First-principles data

Within PBE, orthorhombic Sc3InAlN5 (space group Imm2, #44) is found to have a lattice constant a of 3.167 Å, a lattice constant b of 4.522 Å, a lattice constant c of 15.76 Å, a density of 5.102 g/cm³, a mean distance to the nearest neighbour of 2.182 Å and a shortest distance from In to its first shell of neighbours of 2.267 Å.
Within WC, LaRhGe3 (space group I4mm) is found to have a volume of 19.5 Å³/atom.